Calculated properties

With PBEsol, we obtain for the (101̄0) wurtzite InSb surface (12.0 Å thick film) a surface formation energy of 0.38 J/m². Calculations on the (100) surface of orthorhombic NiGe in Pnma (7.9 Å film) with rSCAN (remark: doubtful: it includes the strain energy of another functional's geometry) yield a surface formation energy of 1.91 J/m². With PET-OMAD-S (machine-learned potential), we obtain for the (010) monoclinic In₂AlP₃ surface in Cc (7.0 Å thick film) a surface formation energy of 0.69 J/m². Calculations on the (001) B20 RuSi surface (4.7 Å thick film) with PBEsol yield a surface formation energy of 2.32 J/m². Calculations on the (010) surface of lautite (CuAsS) in Pnma (7.5 Å film) with PET-OMat-S (machine-learned potential) yield a surface formation energy of 0.42 J/m². Calculations on the (112̄0) trigonal GaVC₂ surface in P3m1 (8.4 Å thick film) with SevenNet-l3i5 (machine-learned potential) yield a surface formation energy of 1.12 J/m². Calculations on the (101̄0) trigonal Pb₃S₂Se surface in P3̄m1 (14.6 Å thick film) with PBE (remark: doubtful: it includes the strain energy of another functional's geometry) yield a surface formation energy of 0.33 J/m². Calculations on the (11-20) surface of geikielite (MgTiO3) in R-3 (10.1 Å film) with PBEsol yield a surface formation energy of 1.41 J/m². Calculations on the (100) orthorhombic MgAlB₄ surface in Immm (9.1 Å thick film) with r²SCAN yield a surface formation energy of 2.67 J/m². With PBEsol, we obtain for the (001) B1 ScP surface (10.6 Å thick film) (remark: doubtful: it includes the strain energy of another functional's geometry) a surface formation energy of 0.90 J/m². Calculations on the (001) B1 InN surface (9.4 Å thick film) with LDA (remark: doubtful: it includes the strain energy of another functional's geometry) yield a surface formation energy of 1.13 J/m². Calculations on the (100) tetragonal KZn₂Ga₂ surface in P4/nmm (4.4 Å thick film) with PBE yield a surface formation energy of 0.41 J/m². With r2SCAN+SOC, we obtain for the (100) surface of ThRhSi3 in I4mm (4.2 Å film) (remark: doubtful: it includes the strain energy of another functional's geometry) a surface formation energy of 1.36 J/m². Calculations on the (112̄0) rhombohedral ordered CdS₀.₈Te₀.₂ surface in R3m (4.2 Å thick film) with MACE-MPA-0 (machine-learned potential) yield a surface formation energy of 0.19 J/m². Calculations on the (110) surface of stishovite (SiO2) in P42/mnm (11.8 Å film) with PET-MAD-S 1.6 (machine-learned potential) yield a surface formation energy of 1.33 J/m². Experiment gives SiO2 (phase not stated) a mean surface energy of 0.287 J/m². With PW91, we obtain for the (100) surface of In2GaAs3 in I-4m2 (6.3 Å film) (remark: doubtful: it includes the strain energy of another functional's geometry) a surface formation energy of 0.51 J/m². Calculations on the (010) orthorhombic MnFeP₂ surface in Pmn2₁ (15.5 Å thick film) with PBE (remark: doubtful: it includes the strain energy of another functional's geometry) yield a surface formation energy of 2.55 J/m². Calculations on the (010) orthorhombic CoAl₆ surface in Immm (9.4 Å thick film) with MEAM (force field) yield a surface formation energy of 1.04 J/m². Calculations on the (100) tetragonal ordered Si₁.₅Ge₀.₅C surface in I4̄m2 (9.7 Å thick film) with r²SCAN yield a surface formation energy of 1.18 J/m². With PET-OMAD-S (machine-learned potential), we obtain for the (001) surface of rock-salt PbSe in Fm-3m (6.2 Å film) a surface formation energy of 0.17 J/m². With PET-MAD-S 1.6 (machine-learned potential), we obtain for the (11-20) surface of Pb2SSe in R-3m (4.3 Å film) a surface formation energy of 0.22 J/m². With PET-OMAD-S (machine-learned potential), we obtain for the (110) tetragonal TaVC₂ surface in P4/mmm (4.3 Å thick film) a surface formation energy of 1.62 J/m². With PET-OMAD-S (machine-learned potential), we obtain for the (110) surface of chalcopyrite AgInS2 in I-42d (6.3 Å film) a surface formation energy of 0.40 J/m². With PET-OMat-S (machine-learned potential), we obtain for the (100) surface of FeNiSi2 in P21 (13.4 Å film) a surface formation energy of 1.57 J/m². Calculations on the (100) surface of TaGa3 in I4/mmm (3.8 Å film) with PET-MAD-S 1.6 (machine-learned potential) yield a surface formation energy of 1.68 J/m². With Stillinger-Weber (force field), we obtain for the (100) orthorhombic Zn₃S₂Se surface in Imm2 (7.7 Å thick film) a surface formation energy of 1.08 J/m². With PW91, we obtain for a (112̄0)-oriented surface of bromellite (BeO) (10.8 Å thick film) (remark: doubtful: it includes the strain energy of another functional's geometry) a surface formation energy of 1.41 J/m². Calculations on the (112̄0) rhombohedral Si₄C surface in R3m (7.0 Å thick film) with PET-OMat-S (machine-learned potential) yield a surface formation energy of 0.89 J/m². Calculations on the (11-20) surface of InGaAs2 in R3m (10.6 Å film) with PET-OMAD-S (machine-learned potential) yield a surface formation energy of 0.53 J/m². With PBEsol, we obtain for the (110) tetragonal TiTaRuCo surface in P4mm (6.4 Å thick film) a surface formation energy of 2.36 J/m². With r2SCAN+SOC, we obtain for the (100) orthorhombic InGaAlSb₃ surface in Imm2 (6.7 Å thick film) (remark: doubtful: it includes the strain energy of another functional's geometry) a surface formation energy of 0.56 J/m². With PBE, we obtain for the (110) γ''-FeN surface (6.0 Å thick film) (remark: doubtful) a surface formation energy of 1.38 J/m².